Q: What does r²SCAN+rVV10 give for a Zr atom (in C9H24N3Zr; bonded to 3 N, and to 3 O of the surface) of the adsorbed product of the step O-H* + Zr(NEtMe)4 → O-Zr(NEtMe)3* + HNEtMe on hydroxylated alpha-phase Al2O3 (0001) with 15.3 × 10¹⁴ bridging OH groups per cm² (coverage 0.73 × 10¹⁴ cm⁻²) (remark: the product may have lower forms)?
A: The min. Zr-N bond distance is 2.09 Å, the longest Zr–N bond length is 2.13 Å, the minimum Zr–O bond distance to the substrate is 2.07 Å, the max. Zr-O bond length (adsorbate-substrate) is 2.45 Å and the height z (z = 0 at the top heavy atom of the adsorbate-free surface) is 1.8 Å.